compound  system  theory  remark  defect transition level (+1/0) above E_V of In0.5Ga0.5As [eV]
near-interface Ga vacancy, Al2O3 on As-terminated (001) In0.5Ga0.5As  8.4 Å into the In0.5Ga0.5As from interface 2, the lower As-terminated (001) face of In0.5Ga0.5As against Al2O3, at a site bonded to 4 As  HISS  one site in one model; one charge is only metastable; the defect moves or rebonds away from this site; not converged with the cell's size; the same calculation in HSE06 missed its lab check  1.22